Simulation summary

cubic diamond (carbon), -1.2% axial strain in the [111] direction | r2SCAN meta-GGA | lowest zone-center optical phonon frequency (negative if imaginary): 1327 cm-1 | direction-averaged optical dielectric constant: 5.764 | long-wavelength refractive index n_∞ averaged over polarisation directions: 2.401 | birefringence Δn (n_e − n_o): -0.030; vs observed: unstrained C (diamond, Fd-3m): electronic permittivity 5.66, refractive index 2.4 (293 K); unstrained C (graphite, P63/mmc): size of the birefringence 0.5 (single crystal)
Cd1 Mg1 Te4 Zn2 in Cm, monoclinic | SevenNet-0+D3(BJ) (machine-learned potential) | ΔH_f: -0.49 eV atom⁻¹